ordered K0.5Na0.5Ta0.5Nb0.5O3 (Pmmm, #47) was studied in r2SCAN (remark: doubtful: the cell and its end members may not have kept one structure), where its mixing energy relative to K2TaNbO6 and Na2TaNbO6 in the P4/mmm structure equals 1.247 meV atom⁻¹.